Computed values

DFT (r2SCAN) run on Na3Y(CO3)3 (#40) finished: specific heat at constant volume at 298 K = 0.776 J/(g K)
DFT (r2SCAN) run on AgCuF3 (P-1) finished: specific heat at constant volume at 298 K = 0.489 J/(g K)
DFT (r2SCAN) run on K2Mg2Si2O7 (P-31m) finished: specific heat at constant volume at 298 K = 0.779 J/(g K)
DFT (r2SCAN) run on CaGa2Sb2O7 (R32) finished: specific heat at constant volume at 298 K = 0.435 J/(g K)
r²SCAN+rVV10 run on sodium gadolinium bromide (Na3GdBr6) (#14) finished: specific heat at constant volume at 298 K = 0.345 J/(g K)
DFT (r2SCAN) run on cesium magnesium fluoride (#221) finished: specific heat at constant volume at 298 K = 0.522 J/(g K)
DFT (r2SCAN) run on CdGaON (#29) finished: specific heat at constant volume at 298 K = 0.366 J/(g K)
DFT (r2SCAN) run on cryolite-type sodium hexafluorogallate finished: specific heat at constant volume at 298 K = 0.851 J/(g K)
DFT (r2SCAN) run on La2Ag2O2SeS (P4mm) finished: specific heat at constant volume at 298 K = 0.287 J/(g K)
DFT (r2SCAN) run on Cu2CdSiSe4 (#121) finished: specific heat at constant volume at 298 K = 0.320 J/(g K)
DFT (r2SCAN) run on holmium aluminate (#62) finished: specific heat at constant volume at 298 K = 0.375 J/(g K)
DFT (r2SCAN) run on rubidium erbium copper sulfide (RbEr2Cu3S5) (#63) finished: specific heat at constant volume at 298 K = 0.333 J/(g K)
DFT (r2SCAN) run on Sr2YCu2AlO7 (#46) finished: specific heat at constant volume at 298 K = 0.490 J/(g K)
DFT (r2SCAN) run on Mg3B7O13Br (#219) finished: specific heat at constant volume at 298 K = 0.733 J/(g K)
r²SCAN+rVV10 run on MgSb4Te7 (#164) finished: specific heat at constant volume at 298 K = 0.209 J/(g K)
r²SCAN+rVV10 run on barium strontium sulfide (BaSr4S5) (#71) finished: specific heat at constant volume at 298 K = 0.365 J/(g K)
DFT (r2SCAN) run on SrCa3Cu2O6 (Cm) finished: specific heat at constant volume at 298 K = 0.580 J/(g K)
DFT (r2SCAN) run on sodium iron sulfide (Na3Fe2S4) (#62) finished: specific heat at constant volume at 298 K = 0.669 J/(g K)
r²SCAN+U run on lithium nickel tungsten oxide (Li2NiW2O8) (#2) finished: specific heat at constant volume at 298 K = 0.416 J/(g K)
DFT (r2SCAN) run on GdNbO4 (P2/c) finished: specific heat at constant volume at 298 K = 0.365 J/(g K)
r²SCAN+rVV10 run on barium lutetium indium selenide (Ba2LuInSe5) (#36) finished: specific heat at constant volume at 298 K = 0.227 J/(g K)
DFT (r2SCAN) run on Hf7TiO16 (P-1) finished: specific heat at constant volume at 298 K = 0.289 J/(g K)
DFT (r2SCAN) run on CdSb2O6 (#162) finished: specific heat at constant volume at 298 K = 0.366 J/(g K)
DFT (r2SCAN) run on lithium strontium gallium nitride (LiSrGaN2) (#12) finished: specific heat at constant volume at 298 K = 0.508 J/(g K)
DFT (r2SCAN) run on K2P2O5F2 (#15) finished: specific heat at constant volume at 298 K = 0.751 J/(g K)
DFT (r2SCAN) run on SrCu2GeS4 (C2) finished: specific heat at constant volume at 298 K = 0.438 J/(g K)
DFT (r2SCAN) run on cadmium zinc sulfide (Cd4ZnS5) (#160) finished: specific heat at constant volume at 298 K = 0.341 J/(g K)
r²SCAN+rVV10 run on potassium mercury phosphide (K4HgP2) (#166) finished: specific heat at constant volume at 298 K = 0.400 J/(g K)
r²SCAN+rVV10 run on strontium calcium telluride (SrCa2Te3) (#71) finished: specific heat at constant volume at 298 K = 0.264 J/(g K)
r²SCAN+U run on FePO4 (Pna21) finished: specific heat at constant volume at 298 K = 0.646 J/(g K)
DFT (r2SCAN) run on NaPdPS4 (#140) finished: specific heat at constant volume at 298 K = 0.525 J/(g K)
DFT (r2SCAN) run on mercury zinc sulfide (HgZnS2) (#8) finished: specific heat at constant volume at 298 K = 0.279 J/(g K)